Calculated properties

crystal & system & method & remark & adsorption energy (negative if bound) [eV] \\
\hline
acetylacetone (enol) adsorbed on amorphous SiO2 with 4.1 F per nm² & intact molecule, surface coverage 0.69 nm^-2 & ωB97M-V//r2SCAN+rVV10 & not checked against measurements; one small patch, and a learned potential made the glass; the surface is metastable, as it has a lower form & -0.85 \\